Computed values

compound; space group; system; functional; frequency below which heat is carried (50%) [cm-1]; frequency below which heat is carried (90%) [cm-1]
SrCaTi2O6; Pmc21; at 300 K; r2SCAN meta-GGA; 119; 367